DFT results

Task: estimate the r²SCAN result for MgPd$_{2}$Si (space group Pnma).
Answer: volume 15.6 Å³ per atom

Task: estimate the HSE result for tetragonal BaCN$_{2}$.
Answer: volume 16.4 Å³ per atom